Simulation summary

Crystal  Symmetry  Case  Functional  Remark  Result
N(CH$_{3}$)$_{2}$ on Ni-terminated delta-Ni$_{2}$Si(100), cell setting b < a < c  -  simulation cell of 1.05 nm² in the surface plane  r²SCAN+rVV10//rev-vdW-DF2  not checked against measurements; the surface itself rearranges; a forced packing, past saturation; may be too high, as it was run without spin  E$_{f}$/adsorbate (mean) at 7.6 per nm², gas references CH$_{4}$, NH$_{3}$ and H$_{2}$ 2.67 eV
Nb2AlC MAX phase  P63/mmc  -  HSE06 hybrid DFT  not checked against measurements  Sharvin conductance per unit area through the (0001) plane 0.254 ×10¹⁵ S/m²; Sharvin conductance per unit area through the (10-10) plane 0.661 ×10¹⁵ S/m²; Sharvin conductance per unit area through the (11-20) plane 0.670 ×10¹⁵ S/m²; Sharvin conductance per unit area through the (10-11) plane 0.654 ×10¹⁵ S/m²; orientation-averaged ballistic conductance per unit area 0.560 ×10¹⁵ S/m²
amorphous indium gallium zinc oxide with an atomic ratio of In:Ga:Zn = 1:4:1  -  In atom (bonded to 5 O; 2.85 Å from the defect) at interstitial H (charge -1; as H on metal; nearest metals Ga at 1.6 Å, Zn at 2.5 Å, Ga at 2.7 Å, In at 2.9 Å and In at 3.3 Å)  LAK on r²SCAN geometries  such values missed their lab check, which had only other elements; a learned potential made the glass; usually not the lowest form at this charge  quadrupole coupling constant C_Q of ¹¹⁵In -154 MHz
Cu$_{2}$O(100) with 5.6 bridging OH/nm² (model of native copper oxide)  -  reaction O-H* + MoCl5 → O-MoCl4* + HCl at a full inhibitor layer of aniline (bound by aniline + OH* → C6H6N* + H2O; 4.2 per nm²), lateral cell area: 1.43 nm²  r²SCAN+rVV10  -  partial charge of the reacting O atom at the transition state from Bader analysis -1.03 e; partial charge of the reacting H atom at the transition state from Bader analysis 0.44 e; partial charge of the reacting Mo atom at the transition state from Bader analysis 2.05 e; partial charge of the reacting Cl atom at the transition state from Bader analysis -0.43 e
clean W(110)  -  (cyclopentadienyl)tris(dimethylamido)hafnium adsorbed on a full inhibitor layer of ethanol (bound by EtOH → C2H5O* + ½ H2; 6.7 per nm²), surface cell area 1.48 nm², p = 10 Pa  transition-state theory on rev-vdW-DF2//r²SCAN+rVV10  not checked against measurements; with estimated vibrations  log10 θ$_{eq}$ of the intact molecule at 250 °C, neglecting reactions -9.7
CH$_{3}$CH$_{2}$CH$_{2}$CH$_{3}$(ads) on Ru(10-15)  -  -  r²SCAN+rVV10//rev-vdW-DF2  the same calculation in rev-vdW-DF2 missed its lab check on binding energies  ΔG of adsorption at 200 °C and a pressure of 10 Pa, harmonic adsorbate model 0.08 eV; ΔG of adsorption at 300 °C and a pressure of 10 Pa, harmonic adsorbate model 0.32 eV; ΔG of adsorption at 400 °C and a pressure of 10 Pa, harmonic adsorbate model 0.56 eV
low-density a-InGaZnO$_{4}$ (ρ = 5.24 g/cm³)  -  In atom (neighbours O at 2.08, 2.09, 2.16 and 2.16 Å; H at 1.87 Å; nearest metal Ga at 3.17 Å; 1.87 Å from the defect) at an O vacancy holding one H (charge +1; as H on metal; the missing O was bonded to 2 In and 1 Ga; nearest metals In at 2.0 Å, Ga at 2.0 Å, In at 2.1 Å, Ga at 3.0 Å and In at 3.5 Å)  LAK ΔSCF on r²SCAN geometries  not checked against measurements; a learned potential made the glass; without the cell's charged background, about 0.2 eV higher per unit of positive charge  ΔE$_{B}$(In 3d) with respect to the pristine-film In average 0.10 eV
5-atom Ti cluster on bare TiN(111), ending in Ti  -  lowest-energy isomer identified, without surface reaction  DFT (PBEsol)  the same calculation in r2SCAN+rVV10 missed its lab check; the slab's magnetism may be an artefact  average adatom–adatom binding energy per atom of the cluster, isolated-adatom reference (positive = attractive) 0.53 eV; E$_{form}$ per atom (vs. bulk metal) 0.35 eV; cohesive energy per atom of the adsorbed cluster, including its bonding to the surface, vs. free atoms (positive = bound) 5.47 eV; energy to split into supported clusters of 3 and 2 atoms 0.95 eV
ZrCl$_{4}$ on C-type (bixbyite) Y$_{2}$O$_{3}$(111) after fluorination to 3.1 bridging F per square nanometre  -  coverage 0.52 per nm², reacted: split into ZrCl3 (on O and Y) and Cl (on Y), 1 Zr-Cl bond opened  ωB97M-V//r²SCAN+rVV10  not checked against measurements; other products may be lower  reactive adsorption energy from the gas (negative if exothermic) -3.89 eV
Ru impurity at the Sigma 11 (113) symmetric tilt boundary about [1-10] in fcc Rh  -  Γ = 1/0.84 atoms/nm²  r2SCAN meta-GGA  not checked against measurements  solute segregation energy at the fracture surface, lowest-energy site of both surfaces, relative to a substitutional site in bulk Rh (negative means attraction to the surface) -0.01 eV
vacancy-compensated Ba-doped ZrO$_{2}$ (monoclinic, P21/c) with 9.38% Ba on cation sites and 4.69% vacancies on O sites  -  0 GPa, Zr$_{29}$Ba$_{3}$O$_{61}$ quasirandom supercell, single configuration  r²SCAN+rVV10  -  average Born effective charge of Ba 2.85 e; average Born effective charge of Zr 5.24 e; average Born effective charge of O -2.63 e
gaseous BMeBr  -  name: bromo(methyl)boron  binary-encounter-Bethe (BEB) theory on Hartree-Fock orbitals with an ωB97M-V threshold  not checked against measurements  total electron ionization (EI) cross-section maximum 8.92 Å²; energy of the electron-impact ionisation cross-section maximum 66 eV
Si(100)-(2×1) with the dangling bond of each dimer atom saturated by H  -  band of the Si-H stretch of SiH bonded to three Si (one mode per cell) at the reacting site before the step Si-H* + SiMe3(NMe2) → Si-SiMe3* + HNMe2, lateral cell size 1.2 nm²  r²SCAN+rVV10  -  mean bond distance of the stretching bonds 1.493 angstrom; Cartesian interatomic force constant along the bond 16.1 eV/Å²
C on the Si site at the coincidence interface between tetragonal WSi$_{2}$(110) and Ti-terminated TiN(111)  -  areal solute density 1/0.71 nm⁻², commensurate 4:9 surface cells, θ = 0.2°, ε(TiN) = 1.2%, 0.4%  r2SCAN meta-GGA  not checked against measurements; an idealized interface, with no sites tried inside the TiN; the conductor would break within itself first  free surface segregation energy, bulk WSi$_{2}$ substitutional site → WSi$_{2}$ fracture surface (negative when surface-bound) -1.82 eV
single gas-phase pair of neutral Sc and Sb atoms  -  lowest electronic state found, unrestricted calculation  scalar-relativistic ωB97M-V  unlike r2SCAN's  number of unpaired electrons (n$_{α}$ − n$_{β}$) at r = 1.5 Å 0.00
aqueous [Hf(C2H2O3)(OH)2(H2O)3]  -  pentagonal bipyramidal, singlet, ligand bound by 1 alcohol O and 1 carboxyl O; ligand, in any protonation state: glycolate  ωB97M-V/SMD//B3LYP-D4 with no outer waters  -  IAO partial charge of Hf 1.70 e; intrinsic atomic orbital charge on the glycolate ligand -1.22 e; ⟨q$_{IAO}$⟩ of the OH ligands -0.50 e; mean net charge per inner-sphere water molecule in the intrinsic atomic orbital basis 0.18 e; IAO charge on the most positive H 0.441 e
O_i in a-In-Ga-Zn-O (In:Ga:Zn = 2:3:1)  -  at a site where it rests at charge 0 as a peroxide ion, with O bonded to Ga at 1.91 Å, In at 2.13 Å, and O bonded to Zn at 2.05 Å, In at 2.25 Å, In at 2.62 Å  HSE06 hybrid DFT  a learned potential made the glass; not checked against measurements, and a related check on crystals missed; a single hole may be bound too weakly; one site in one model  effective two-electron correlation energy (U_eff) -0.66 eV
amorphous In-Ga-Zn oxide (In:Ga:Zn = 3:1:1)  -  In atom (bonded to 5 O; 3.18 Å from the defect) at an O vacancy holding one H (charge +1; as H on metal; the missing O was bonded to 1 In and 3 Zn; nearest metals Zn at 2.0 Å, Zn at 2.1 Å, Zn at 2.4 Å, In at 2.5 Å and In at 3.0 Å)  r2SCAN meta-GGA  such values missed their lab check, which had only other elements; a learned potential made the glass  quadrupole coupling constant C_Q of ¹¹⁵In 258 MHz; η (EFG) 0.79
fluorine on oxygen's site in a stack of monoclinic ZrO$_{2}$(010) sandwiched between TiN(001) electrodes  -  mixed Ti/Zr site (1 Ti, 2 Zr), 2.0 Å from the electrode's outermost plane at interface 1, 9.2×10¹³ cm⁻²  r2SCAN meta-GGA  one site in one model; not checked against measurements  formation energy with E$_{F}$ at the electrode Fermi level, relative to F$_{2}$ and O$_{2}$ molecules 0.56 eV
clean Cu(100)  -  ordered monolayer of the amine C8H19N (R-NH2 → RNH2*, R = octyl)  r²SCAN+rVV10 on rev-vdW-DF2 geometries  not checked against measurements; a small difference, which magnifies errors; at one density or more, not every molecule is bonded to the surface  reaction energy ΔE$_{r}$ per molecule inserted into the monolayer (from 3.94 to 4.51 molecules/nm², negative if downhill) -0.4 eV; reaction energy ΔE$_{r}$ per molecule inserted into the monolayer (from 4.51 to 5.26 molecules/nm², negative if downhill) -1.3 eV
the aqueous cleavage of the Si-N bond of Si(NHSiH3)2F-NHSiH3 (a cluster model of silicon nitride) by HF with H3O⁺  -  3 further explicit waters, etchant at 1 mol/L, its parts already together, an alternative to the lowest path found, associative path  ωB97M-V/SMD//B3LYP-D4  this method missed its lab check; ωB97M-V's Si-N barriers are far below those from measured etch rates  activation free energy at 25 °C (largest rise from the reactants or any earlier minimum) 38.4 kJ/mol
ferroelectric orthorhombic (Pca2_1) Hf$_{0.5}$Zr$_{0.5}$O$_{2}$(111) sandwiched between short-circuited Ni(111) electrodes  -  6 cation planes in the ordered alloy film, lattice mismatch taken up by straining the fcc nickel, sharp-interface monodomain model, polarization relative to the cubic fluorite parent  PBEsol on r²SCAN+rVV10 geometries  not checked against measurements  electric field across the film thickness (negative when opposing the polarisation) 0.3 MV/cm
2H-MoS$_{2}$  P6$_{3}$/mmc  indium on the molybdenum site (In$_{Mo}$)  r²SCAN+rVV10  the spin is unsure  no. of unpaired e⁻ (charge -2) 1; In site-projected magnetic moment inside the PAW augmentation sphere, defect charge -2 0.01 μB
amorphous SiO$_{2}$ with a surface OH density of 4.1 nm⁻²  -  reaction O-H* + SiH(NMe2)3 → O-Si(NMe2)3* + H2 (first ligand exchange), periodic cell with a 1.45 nm² cross section  HSE06-D3(BJ)//r²SCAN+rVV10  not checked against measurements; one patch of a glass that a learned potential made  binding energy of the reactant to the surface (negative if bound) -1.34 eV; final-state energy with the by-product desorbed, referenced to the isolated reactants -1.77 eV; ΔE$_{rxn}$ (separated reactants → separated products, best site found) -2.04 eV; net energy change for adsorption plus surface reaction, starting from separated reactants and excluding product desorption -1.62 eV